First-principles data

RhPtSi [F-43m, #216], neutral vacant Si site, 48 atoms per supercell, pure elements as reference by r2SCAN → ΔEf 4.78 eV